First-principles data

WSSe, two-dimensional crystal by LDA → lowest optical phonon frequency at Γ (imaginary shown as negative) 205.2 cm-1